decomposition CHCHCH* → C$_2$H$_2$* + CH* on Si/Ti-terminated C54-structured TiSi$_2$(131) (axes a < b < c) by optB88-vdW//rev-vdW-DF2 (remark: not checked against measurements) -> reaction energy (each species adsorbed separately) -0.07 eV
a-HfO$_2$ (6.7 OH/nm²), band of the Hf-O stretch of O bonded to Hf and Mo (mixed with the Mo-O stretch of OH bonded to Hf and Mo; Hf-O stretch of OH bonded to Hf and Mo; the higher in wavenumber of 2 such; one mode per cell) at the reacting site after the step O-H* + MoO2Cl2 → O-MoO2Cl* + HCl, 1.2 nm² supercell by r2SCAN+rVV10 (remark: not checked against measurements; one small patch, and a learned potential made the glass; the product may have lower forms) -> infrared intensity (per cell, field normal to the surface) 1.8 km/mol
amorphous Si$_{30}$B$_8$O$_{72}$ (borosilicate glass, 4 B : 15 Si), one triplet O2 molecule by PBE0-D3(BJ) on r2SCAN+rVV10 geometries (remark: not checked against measurements; the glass is a bond-switching model; the search can miss sites where the gas takes an electron or reacts) -> solution energy at the lowest site (from the free gas, negative if bound, median over 5 cells) -0.22 eV
the reaction HCOOH* → HCO* + OH* on Ru(0001) precovered with 3.1 Me-amd per nm², 1.59 nm² cell, Me-amd: N,N'-dimethylacetamidinate by optB88-vdW//rev-vdW-DF2 (remark: the same calculation in rev-vdW-DF2 missed its lab check on clean surfaces' barriers; it binds differently on the clean surface; the clean surface's cell may differ in width) -> energy of the transition state less that on the clean surface, both relative to the gas 0.56 eV
scission of surface-bound SiHN(CH$_3$)$_2$ into surface-bound N(CH$_3$)$_2$ and SiH on the Co/Si termination of CoSi$_2$(110) by rev-vdW-DF2 (remark: this method missed its lab check) -> activation barrier from the adsorbed reactant 0.51 eV
wurtzite AlN (P63mc), Ge on Al's site next to O on N's site, charge 0, Cs symmetry by r2SCAN meta-GGA -> mean distance from O to 3 Al neighbours (for the defect's O) 1.803 Å, net spin moment 0 μB
amorphous In-Ga oxide (In:Ga = 1:5), In atom (bonded to 6 O at 2.16 to 2.25 Å), defect-free, quenched sample 4 by r2SCAN with semicore states (remark: such values missed their lab check, which had only other elements; a learned potential made the glass) -> quadrupole coupling C_Q of ¹¹⁵In -134 MHz
In-Ga-Zn oxide (amorphous, 1:1:2 metal atomic ratio), Zn atom (bonded to 4 O; 3.77 Å from the defect) at interstitial H (charge -1; as H on metal; nearest metals Zn at 1.6 Å, Ga at 1.7 Å, Ga at 3.5 Å, In at 3.5 Å and In at 3.6 Å) by HSE06 on r2SCAN geometries (remark: such values missed their lab check; a learned potential made the glass; usually not the lowest form at this charge) -> quadrupole coupling C_Q of ⁶⁷Zn 30.5 MHz
alpha-quartz SiO$_2$ (P3$_2$21), S$_\text{O}$-O$_\text{i}$ associate, lowest-energy configuration for each charge state by HSE06 hybrid DFT (remark: it may have changed its form; not checked against measurements) -> transition level above the valence band top at -2% biaxial strain in the (001) plane (0/-2) 5.284 eV
amorphous In-Ga oxide (In:Ga = 2:1), O atom (bonded to 3 In at 2.04 to 2.05 Å), defect-free, quenched sample 7 by r2SCAN with semicore states (remark: such values missed their lab check; a learned potential made the glass) -> quadrupole coupling C_Q of ¹⁷O 5.40 MHz
(La, W) co-doped anatase TiO$_2$ (2 La_Ti + 1 W_Ti in 8 f.u.), minimum-energy configuration among those examined, symmetry P1, at zero applied stress, ideal anatase axes ordered a ≤ b by DFT-LDA (remark: the same calculation in PBEsol on the r2SCAN+rVV10 structure missed its lab check; the anatase cell is probably only metastable; the anatase cell is partly reconstructed) -> optical permittivity along b 5.15
pristine Nb(110), ordered monolayer of the carboxylic acid C13H26O2 (R-COOH → RCOO* + ½ H2, R = dodecyl) by r2SCAN+rVV10 on rev-vdW-DF2 geometries (remark: this kind of calculation missed its lab check; at one density or more, a carboxylate has bent over, and binds through its carbon too) -> packing density with the lowest energy per molecule (out of 3.72, 4.34 and 5.21) 3.72 molecules/nm²
an O vacancy near the interface of SiO2 on the polar faces of Al0.25Ga0.75N, 3.0 Å into the amorphous SiO2 from interface 1, the metal face, (0001), of Al0.25Ga0.75N against SiO2, total charge 0, reaction: Si-Si + H2O → Si-OH + H-Si by r2SCAN + harmonic transition-state theory (remark: one path at one site in one model; may include a change elsewhere in the stack; only H's modes are counted; no tunnelling; not checked against measurements) -> kinetic isotope effect on the forward rate, hydrogen over deuterium (at 125 °C) 3.7, kinetic isotope effect on the forward rate, hydrogen over deuterium (at 400 °C) 2.3, kinetic isotope effect on the reverse rate, hydrogen over deuterium (at 125 °C) 2.2, kinetic isotope effect on the reverse rate, hydrogen over deuterium (at 400 °C) 1.7
the reaction CF2* → CF* + F* on Mo(110) by r2SCAN+rVV10//rev-vdW-DF2 (remark: not checked against measurements) -> reaction energy (each species adsorbed separately) -2.53 eV
an S vacancy with added Cl near the interface of amorphous Al2O3 on monolayer MoS2, 1.5 Å into the monolayer MoS2 from interface 1 by HISS (remark: one site in one model; shallow levels aren't counted) -> stable charge with the Fermi level at the VBM of monolayer MoS2 1 e, stable charge with the Fermi level at the CBM of monolayer MoS2 -1 e
V_Ga near the interface of Si$_3$N$_4$ on the polar faces of Al$_{0.25}$Ga$_{0.75}$N, d = 3.9 Å from interface 2 into Al$_{0.25}$Ga$_{0.75}$N, (000-1) N-face of Al$_{0.25}$Ga$_{0.75}$N abutting Si$_3$N$_4$, NN: 4 N by HSE06 hybrid DFT (remark: one site in one model; the defect moves or rebonds away from this site; this method missed its lab check) -> isotropic N-14 hyperfine coupling of the atom with the most spin (charge state +4) 28.2 MHz
diffusion of Co along the Σ9 (114)[1-10] symmetric tilt grain boundary of fcc Cu by r2SCAN meta-GGA (remark: this method missed its lab check) -> segregation energy from its most stable site in bulk Cu (negative if bound) 0.00 eV
N diffusion along the coincidence interface of Ru(0001) with Ta-terminated WC-type TaN(0001), commensurate 16:13 interface supercell, rotated 13.9°, TaN strained 2.2%/2.2% by r2SCAN meta-GGA (remark: this method missed its lab check; an idealized interface) -> segregation energy from its most stable site in bulk Ru (negative if bound) -3.16 eV
2H-WS$_2$ (P63/mmc) with a substitutional Tc_W density of 7.7×10²⁰ cm⁻³ (4.17% of the W sublattice), bulk layered material, dopants in the neutral charge state, periodically repeated, pristine-host r2SCAN+rVV10 cell, C2v (mm2) point symmetry at the dopant site, without SOC by TASK on r2SCAN+rVV10 geometries (remark: not checked against measurements; another form is close in energy, and other methods may prefer it) -> mean energy of the second-lowest minority-spin Tc d level in the conduction band (above the valence band edge) 2.23 eV, bottom of the second-lowest minority-spin Tc d level in the conduction band (above the valence band edge) 2.07 eV, top of the second-lowest minority-spin Tc d level in the conduction band (above the valence band edge) 2.43 eV, filling of the second-lowest minority-spin Tc d level in the conduction band 0.0 %, share on Tc of the second-lowest minority-spin Tc d level in the conduction band 35 %
antipolar Pbca polymorph of Hf$_{0.5}$Zr$_{0.5}$O$_2$ containing 6.25% aluminum in its cation sublattice and 3.12% fluorine in its anion sublattice, relaxed lattice parameters and positions (zero stress), one Hf$_{15}$Zr$_{15}$Al$_2$O$_{62}$F$_2$ SQS, no configurational averaging by r2SCAN meta-GGA (remark: not checked against measurements) -> shortest edge of the pseudocubic cell 5.015 Å, middle edge of the pseudocubic cell 5.073 Å, longest edge of the pseudocubic cell 5.215 Å
Ta on the Ni site at the Σ3 (112)[1-10] symmetric tilt grain boundary of CsCl-type NiAl, 1.24 at/nm² of solute by r2SCAN meta-GGA (remark: not checked against measurements) -> segregation energy from the same sort of site in bulk NiAl (negative if bound) (most stable site) -0.85 eV
WC (P-6m2), one P atom captured by the C monovacancy, P coordination: 6 W + 8 C, vacancy E$_f$ included, P ref.: PH$_3$ with H$_2$ evolved, C ref.: pure element by RPBE on rescaled r2SCAN geometries (remark: not checked against measurements) -> solution energy (without zero-point energy) 1.29 eV, solution energy (with zero-point energy from r2SCAN) 1.16 eV
bare Al(111) surface, reaction Et* → CH2=CH2* + H* (ligand's decomposition on a metal; following C2H6 → Et* + H), surface cell area 1.10 nm² by RPBE//r2SCAN+rVV10 -> activation barrier 1.52 eV, reverse barrier 0.40 eV
β-Ga$_2$O$_3$:La (C2/m, [La] = 6.3×10²⁰ cm⁻³, on 1.67% of Ga sites), periodic neutral impurity centers, 6 O in the first coordination shell, pristine r2SCAN lattice vectors, non-SOC calculation by r2SCAN meta-GGA (remark: not checked against measurements) -> number of free carriers per dopant in the host's bands 0.00